First-principles data

1. Hf5C4N, (100) film, about 11 Å thick ({310} on the underlying cubic axes), with Si for the outermost C: HSE06 hybrid DFT (remark: doubtful) WF 4.95 eV
2. Fe1 Pd5, (010) thin film, ~11 Å thick: HSE06 hybrid DFT net magnetic moment μ 0.91 μ_B/atom
3. ordered Cu2ZnSi0.5Ge0.5S4 (space group Amm2): LAK (remark: doubtful: it includes the strain energy of another functional's geometry) formation energy referenced to the I-42m phases of Cu2ZnGeS4 and Cu2ZnSiS4 1.416 meV atom⁻¹
4. tantalum diselenide (TaSe2) (space group C2/m): r²SCAN+D3(BJ) D(E) averaged from about 0.4 eV below to about 0.4 eV above EF 0.393 states/eV per atom, Voigt–Reuss–Hill shear modulus 30.81 GPa, Hill Young's modulus EH 74.98 GPa, Poisson's ratio (Voigt–Reuss–Hill average) 0.217
5. Ir7 Ta1 (space group Fm-3m): r2SCAN meta-GGA D(E) averaged from about 0.4 eV below to about 0.4 eV above EF 0.704 states/eV per atom
6. TeSe2 (space group C2/m): GW (G0W0 from r²SCAN) calculated energy band gap 0.63 eV
7. Ag2 Co1 Cu1 (space group P3m1), Cd replacing Cu (CdCu) (next to 3 Ag, 3 Co and 6 Cu), doped with 16.7% cadmium: PBEsol+DMFT largest screened d-shell local moment in the paramagnetic phase 1.711 μ_B, largest unscreened (instantaneous) d-shell local moment 1.898 μ_B
8. S1 Sb6 Te8 (space group Cm), neutral Te vacancy (VTe) (site 5 of 5), 30-atom supercell: B3LYP calculated widest band gap in the vicinity of the Fermi level 1.215 eV, calculated highest occupied to lowest unoccupied eigenvalue gap 1.215 eV
9. CaLaGaS4 (space group P21/m): LAK calculated energy band gap 2.19 eV
10. cadmium(II) oxide (CdO) (space group Pm-3n), (111) face, 7.2 Å slab: r²SCAN+rVV10 ionisation energy 5.96 eV
11. Cd2 Ge1 Se4 (space group I-42m): DFT (PBEsol) calculated widest band gap in the vicinity of the Fermi level 1.297 eV, calculated highest occupied to lowest unoccupied eigenvalue gap 1.297 eV
12. ordered Ba0.5Sr1.5NiH4 (space group Amm2): r2SCAN meta-GGA formation energy referenced to the I4/mmm phases of Sr2NiH4 and Ba2NiH4 6.847 meV atom⁻¹
13. Au1 In1 Zr1(11-20) (space group P6_3mc), 11.4 Å slab: PET-OMAD-S (machine-learned potential) specific surface energy 1.47 J/m²
14. B1 Pd3 (space group Pnma), Pt replacing Pd (PtPd) (13-fold site), 1 of 24 replaced: vdW-DF2 (remark: doubtful: it includes the strain energy of another functional's geometry) energy of substitution -0.06 eV
15. strontium zinc oxide (SrZnO2) (space group Pnma), (100) face, 5.8 Å slab: HSE06 hybrid DFT (remark: doubtful: the cells may differ in a second way, such as a distortion that only some of them made, so their differences needn't come from the stated change) EA 3.04 eV
16. cesium hexabromouranate(IV) (Cs2UBr6) (space group Fm-3m), (111) face, 19.1 Å slab: DFT (PBEsol) (remark: doubtful) spin polarization ratio near the Fermi energy 100 %
17. Ir6 Nb7 (space group R-3m), neutral Nb vacancy (VNb) (8-fold site), 52-atom supercell: r2SCAN meta-GGA mean radial displacement of the defect's first coordination shell (positive outward) -0.080 Å, largest displacement of a host atom 0.583 Å
18. Cr5 Re1 (space group P-1): HSE06 hybrid DFT cell volume per atom 11.8 Å^3/atom
19. Cr3 Ta4 (space group Cmmm): OFR2 D(E) averaged from about 0.4 eV below to about 0.4 eV above EF 0.839 states/eV per atom
20. ordered HfAs0.5P0.5(10-10) (space group R-3m), 6.4 Å slab: r2SCAN meta-GGA (remark: doubtful: it includes the strain energy of another functional's geometry) specific surface energy 1.54 J/m²
21. CoAg2Ni6Cu6 (space group Fmm2): r2SCAN meta-GGA net magnetic moment μ 0.39 μ_B/atom
22. Co1 Ir1 Sc2 (space group P4/mmm): r2SCAN meta-GGA D(E) averaged from about 0.4 eV below to about 0.4 eV above EF 0.386 states/eV per atom, spin polarization ratio near the Fermi energy 1.72 %, maximum spin magnetic moment on a single atom 1.230 μ_B
23. CuAuLi8 (space group I41/a): HSEsol+SOC (remark: doubtful: it includes the strain energy of another functional's geometry) formation energy referenced to the I4/m phases of AuLi4 and CuLi4 -0.207 meV atom⁻¹
24. Ge2 Hf2 Ti1 (space group P4/mbm): DFT (PBEsol) (remark: without LO-TO splitting) top zone-centre optical mode 275 1/cm
25. Mn2Cr3AlS8 (space group R-3m): r²SCAN+rVV10 maximum spin magnetic moment on a single atom 4.268 μ_B
26. F3 K1 Li2(100) (space group I4/mmm), 5.6 Å slab: DFT (PBEsol) ionisation energy 7.04 eV
27. Nb3 Se4 (space group P6_3/m): N12 D(E) averaged from about 0.4 eV below to about 0.4 eV above EF 0.474 states/eV per atom
28. gold (Au) (space group R-3m), (0001) face, 14.3 Å slab: rev-vdW-DF2 WF 5.55 eV [experiment: Au (Fm-3m): work function 5.3 eV]
29. ZrTaSn2S8 (space group P2/m), Sb substituting for Sn (site 2 of 2), 1 in 4: optB88-vdW D(E) averaged from about 0.4 eV below to about 0.4 eV above EF 0.331 states/eV per atom
30. B1 Ge10 Sn1 (space group P1), closely spaced dopants: r2SCAN meta-GGA cell length a 8.399 Å, b-axis length 8.387 Å, lattice constant c 8.969 Å, d_min(B–B) 1.750 Å
31. Ba2 Ni2 Rh1 (space group R-3m): SevenNet-0 (machine-learned potential) cell volume per atom 32.1 Å^3/atom
32. Ca3 Ga5 (space group P2_1/m), Ge replacing Ga (GeGa) (site 1 of 3), 1 of 20 replaced: DFT (PBEsol) energy of substitution -0.34 eV